At the r²SCAN ΔSCF on r²SCAN+rVV10 geometries level, a surface Si atom (bonded to H and 3 Si; 0.3 Å below the adsorbate-free surface's top heavy atom) beside reacted CF3COOH (split into C2F3O2 (on Si) and H (on Si)) on clean Si(100)-p(2×2) surface with asymmetric dimers (surface concentration Γ = 0.85 nm⁻²) (remark: other products may be lower) shows a Si 2p3/2 BE (vs. E_vac of the adsorbate-free surface, one-point calibration to experiment) of 104.34 eV, a Si 2p3/2 relative binding energy (substrate line set to zero) of 0.09 eV, a Si 2p3/2 core-level shift excluding final-state screening, relative to the same line of the substrate of -0.17 eV and a relaxation contribution to the Si 2p3/2 chemical shift with respect to the substrate peak of 0.26 eV.